Simulation summary

C₄NTi₂Zr₃ (Imm2, orthorhombic) | r²SCAN | ρ 6.052 g cm⁻³ | ⟨dNN⟩ 2.250 Å | cell length a 3.231 Å | lattice parameter b 4.543 Å | cell length c 16.13 Å | average distance from Ti to its 6 nearest neighbors 2.265 Å
(100) LaMgPdSi₂ surface (I4̄m2, tetragonal), 12.5 Å thin film | LDA (remark: doubtful) | density of electronic states g(E) within roughly 0.2 eV on either side of the Fermi level 0.366 states/eV per atom
(101̄0) In₃La₃RhSn₂ surface (P6̄2m, hexagonal), 19.9 Å thin film | r²SCAN | density of electronic states g(E) within roughly 0.2 eV on either side of the Fermi level 0.452 states/eV per atom
(101̄0) Ga₃Nb₂Pt surface (P6₃/mmc, hexagonal), 4.5 Å thin film | r²SCAN | ⟨dNN⟩ 2.549 Å | film thickness t from the outermost nuclear positions 3.282 Å | minimum distance between any two atoms 2.485 Å
(110) CoMo₄Ta₅ surface (P4/mmm, tetragonal), 4.5 Å thin film | PBEsol | surface energy γ 2.87 J/m2
FeCuO3 (R-3), (0001) surface, 9.1 Å film | PET-OMat-S+D3(BJ) (machine-learned potential) (remark: not the ground state) | surface energy γ 1.05 J/m2
AgAl₆Cu₂Ni (P3m1, trigonal), substitutional Au on the Ni site (AuNi), 1/4 substitution | r²SCAN | density of electronic states g(E) within roughly 0.4 eV on either side of the Fermi level 0.256 states/eV per atom
Sc2AsPS8 (P1) | r2SCAN+D3(BJ) | enthalpy of formation -1.07 eV atom⁻¹
Mo₃S₂Se₆W (Pmm2, orthorhombic), substitutional Fe on the Mo site (FeMo) (site 2 of 3), 1/6 substitution | rVV10 | net spin magnetic moment per cell 2 μB | largest local magnetic moment (spin contribution) 1.899 μB
zinc tantalate (P4₂/mnm, tetragonal) | DD-r2SCANH | calculated widest band gap in the vicinity of the Fermi level 5.116 eV | calculated energy gap between occupied and unoccupied states 5.116 eV [experimental value: ZnTa2O6 (Pbcn): band gap = 4.36 eV]
(001) BaGeNi surface (Cmce, orthorhombic), 3.9 Å thin film | optPBE-vdW (remark: doubtful: it includes the strain energy of another functional's geometry) | surface energy γ 0.91 J/m2
Ag₄Ca₅Zn (P4/mmm, tetragonal) | PBEsol | atomic volume 24.0 Å^3/atom